Calculated properties

Formula; Symmetry; Theory; Remark; Formation enthalpy [eV atom⁻¹]
Ni₂GeSi₂; I4/mmm, no. 139; optB86b-vdW; doubtful: it includes the strain energy of another functional's geometry; -0.1
CuMgO₂; P4mm, no. 99; rev-vdW-DF2; -; -1.5